| Compound | Symmetry | Case | Method | Remark | Result |
|---|---|---|---|---|---|
| a free-standing (011) film of 8 cation layers cut from polar orthorhombic (Pca21) HfO2 | - | polar axis c, in-plane lattice relaxed, with areas as cut, with 1 × (OH⁻ added on the positive face and H⁺ added on the negative face) per 37 Å² cell | r²SCAN+rVV10 | not checked against measurements | Δd_7,8/d_bulk (cation layers counted from the positive-polarization face) -8.8 % |
| second intermediate in the aqueous cleavage of the Si-N bond of Si(OH)3-NHCH3 (a cluster model of SiCN) by water | - | 3 further explicit waters, in pure water, associative path; at this point: adduct | B3LYP-D4/C-PCM | - | r(Si–N_leaving) 1.988 angstrom |
| β-MgPd3 | Pm-3m | - | RPBE | - | a 4.010 angstrom |
| SiH2OC(CH3)(CHC(CH3)(O))* → SiH2* + acac* on Ir(211) | - | acac: acetylacetonate | harmonic transition-state theory on RPBE//rev-vdW-DF2 | a pose with a barely broken bond is lower; the saddle has no imaginary mode on a rigid slab; the barrier may be too low, as DFT didn't follow the whole path | lg(k_fwd/s⁻¹) at 200 °C 5.7; lg(k_fwd/s⁻¹) at 300 °C 7.0; lg(k_fwd/s⁻¹) at 400 °C 7.8 |
| gas-phase ion-pair formation e⁻ + SbH2(iPr) → SbH2⁻ + iPr⁺ + e⁻ | - | - | ωB97M-V//ωB97X-D3(BJ) | not checked against measurements | thermochemical reaction threshold ΔE(0 K) 8.02 eV |
| one Fe atom on free-standing monolayer 1H-MoTe2 with O in place of one Te of the upper face | - | - | RPBE on r²SCAN+rVV10 geometries | not checked against measurements; assumes that the spin changes freely | E_b for penetration through the sheet, from the most stable site 1.06 eV |
| lanthanum-doped GaN, hexagonal BN-like polymorph with planarity enforced, 16.7% cation-site doping | - | zero external stress, random alloy modelled by one Ga40La8N48 SQS | HSE06 on r²SCAN+rVV10 geometries | not checked against measurements | energy above the wurtzite phase 399.6 meV per formula unit |
| InGaZnO4 with an amorphous structure | - | O atom (neighbours Ga at 1.82 Å (which has 4 O), Zn at 1.98 Å (4 O), In at 2.10 Å (5 O)), quenched, defect-free, sample ID 6, 1 eV broadening applied, energy calibrant: measured ZnO peak | r²SCAN with a full core hole | such values missed their lab check; a learned potential made the glass | O K-edge absorption onset at a cross section of 0.25 Mb 532.05 eV; normalized first moment of the O K-edge XAS spectrum over 528–548 eV 538.49 eV; oxygen K-edge absorption peak energy (1st of 3 peaks) 535.1 eV; O K-edge absorption peak energy (2nd of 3 peaks) 537.2 eV; oxygen K-edge NEXAFS peak position (3rd peak out of 3) 539.8 eV |
| elementary step CH3C(CH3)OH* + * → CH3C(CH3)O* + H* on Mo(110) | - | - | harmonic transition-state theory on r²SCAN+rVV10//rev-vdW-DF2 | the same calculation in rev-vdW-DF2 missed its lab check on barriers | lg(k_fwd/s⁻¹) at 200 °C 8.7; lg(k_fwd/s⁻¹) at 300 °C 9.4; lg(k_fwd/s⁻¹) at 400 °C 10.0; base-10 logarithm of the per-site reverse rate constant in s⁻¹ at 300 °C and unit coverages -4.5 |
| CHF3 adsorbed on bare NiSi(010), in the setting Pnma, whose b is the shortest axis | - | coverage 0.89 per nm², intact | r²SCAN+rVV10 | not checked against measurements; the thin slab distorts; the surface is metastable, as it has a lower form | adsorption energy E_ads (negative = exothermic) -0.27 eV |
| clean copper (111) surface | - | ordered monolayer of the phosphonic acid C11H23O3P (R-PO(OH)2 → RPO3H* + ½ H2, R = undec-10-enyl), molecular coverage 3.64 nm⁻², 1 per periodic cell | rev-vdW-DF2 | this kind of calculation missed its lab check | adlayer thickness from the outermost atom of the uncoated surface to that of the adsorbates, disregarding hydrogen 12.0 angstrom |
| CoSi2 | Fm-3m | Al_Si defect, chemical potentials bounded by the elemental phases or spontaneous vacancy formation, competing compounds not considered | RPBE on r²SCAN geometries | not checked against measurements | solution energy of Al under Co-rich conditions, relative to bulk Al -0.49 eV; solution energy of Al under Si-rich conditions, relative to bulk Al 0.13 eV |
| HfO4Zr | Pc | H_i–H_i, polar o-phase, Hf/Zr on alternating (001) planes, q = 0, defect point group C1 | PBEsol at r²SCAN's lattice | - | H–H bond length at the defect 0.776 angstrom |
| gaseous LuO⁻ | - | singlet, anion of: lutetium monoxide | ωB97X-D3(BJ) | - | distance between the lutetium and oxygen atoms 1.827 angstrom |
| SrPd2As2 | I4/mmm | r2SCAN structure | r²SCAN + Boltzmann transport with a constant mean free path | not checked against measurements | transverse orbital magnetoresistance ratio averaged over three axes for field times mean free path of 100 T nm 0.60 %; transverse orbital magnetoresistance ratio averaged over three axes for field times mean free path of 1000 T nm 20 %; orbital contribution to the longitudinal magnetoresistance at Bλ = 100 T nm, averaged over x, y and z 0.20 %; orbital contribution to the longitudinal magnetoresistance at Bλ = 1000 T nm, averaged over x, y and z 8.4 % |
| twin boundary on the (110) plane of β-Ga2O3 | - | - | DFT (PBEsol) | from thin grains and few k-points, so it can be tenths of an eV off; a lower structure may exist | highest occupied level relative to the bulk VBM 0.14 eV; lowest unoccupied level relative to the bulk CBM 0.00 eV |
| W | Im-3m | crystal surface cut parallel to the (6 5 -1) plane, off-cut from (110), not reconstructed | r²SCAN+rVV10 on rescaled PBEsol geometries | not checked against measurements | work function Φ 4.8 eV |
| amorphous In-Ga oxide (In:Ga = 1:1) | - | In atom (with a share of the trapped electrons; neighbours O at 2.10, 2.17, 2.31 and 2.37 Å; nearest metal In at 2.78 Å; 2.68 Å from the defect) at interstitial H (charge -1; as a hydroxyl; nearest metals Ga at 2.5 Å, In at 2.7 Å, Ga at 2.8 Å, In at 3.1 Å and Ga at 3.3 Å) | LAK ΔSCF on r²SCAN geometries | not checked against measurements; a learned potential made the glass; it may ionize in a larger cell; metals trap two of the electrons, and in HSE06 such forms are almost never as stable as charge +1; includes a lasting rearrangement of the glass; without the cell's charged background, about 0.2 eV higher per unit of positive charge | ΔBE(In 3d) relative to the In mean in the defect-free film -0.78 eV |
| dissociation of adsorbed CH3C(O)CHC(CH2)O into CH3C(O)CHCCH2* and O* on Si-terminated NiSi2(111) | - | - | r²SCAN+rVV10//rev-vdW-DF2 | not checked against measurements | reaction energy relative to isolated adsorbed species, without coadsorbate interactions 0.01 eV |
| freestanding (001)-oriented brookite (Pbca) TiO2 film 6 cation layers thick | - | indices referred to a 9.2 × 5.4 × 5.1 Å cell, in-plane lattice parameters optimized, as-cut areas used, clean surfaces | LDA on r²SCAN+rVV10 geometries | not checked against measurements | specific surface energy (mean of both faces) 1.3 J m-2; absolute value of the vacuum-level discontinuity across the film 0.00 eV |
| clean tantalum (110) surface | - | ordered monolayer of the phosphonic acid C10H6F17O3P (R-PO(OH)2 → RPO3H* + ½ H2, R = 1H,1H,2H,2H-perfluorodecyl) | r²SCAN+rVV10 on rev-vdW-DF2 geometries | not checked against measurements; a small difference, which magnifies errors | differential reaction energy per molecule from 2.61 to 3.26 molecules/nm² (negative = favorable) -3.4 eV; differential reaction energy per molecule from 3.26 to 3.72 molecules/nm² (negative = favorable) -3.8 eV |
| α-cristobalite SiO2(101) with 4.9 single silanols per nm² | - | reaction O-SiMe3* + AlMe3 → O-AlMe2* + SiMe4 (inhibitor's displacement; following O-H* + SiMe3(NMe2) → O-SiMe3* + HNMe2; the grafted Si is bonded to one O of the surface), 1.63 nm² cell | r²SCAN+rVV10 | - | TS distance between the Al and O atoms that become bonded 1.84 angstrom; TS distance between the Si and C atoms that become bonded 2.40 angstrom; R(Si-O) in the transition-state geometry, bond broken 2.11 angstrom; R(Al-C) in the transition-state geometry, bond broken 2.05 angstrom; lower-bound estimate of the transition structure's imaginary frequency 191 1/cm |
| gas-phase ion-pair formation e⁻ + Ge(OEt)4 → Ge(OEt)3⁻ + OEt⁺ (rearranged) + e⁻ | - | - | PBE0-D3(BJ)//ωB97X-D3(BJ) | not checked against measurements | thermochemical reaction threshold ΔE(0 K) 7.56 eV |
| a-Si3N4 surface bearing 4.3 NH2 groups and 4.3 NH groups per nm² | - | reaction Mo(CO)6 → Mo(CO)5* + CO at a full inhibitor layer of methanesulfonic acid (bound by MeSO3H + NH2* → CH3SO3* + NH3; 3.4 per nm²), less one molecule per cell,, 1.16 nm² of surface per supercell | ωB97M-V//r²SCAN+rVV10 | not checked against measurements; its edge-sharing tetrahedra may be unusually reactive; one patch of a glass that a learned potential made; the slab has a lower form | transition-state energy relative to the separated reactants 0.69 eV; activation barrier relative to the adsorbed state 1.45 eV; shift of the transition-state energy by the inhibitor, inhibited less uninhibited surface, each at its best site 0.12 eV; reaction energy from the separated reactants to the adsorbed products 0.12 eV; reaction energy from the separated reactants to the separated products 0.29 eV |